| Formula | Space group | System | Theory | E_rel (reference: Cm ordering, 46% unlike pairs) [meV per atom] |
|---|---|---|---|---|
| Mg2CuInSe4 | P1 | Cm chemical order, 54% hetero-pairs | DFT-PBEsol | 14.51 |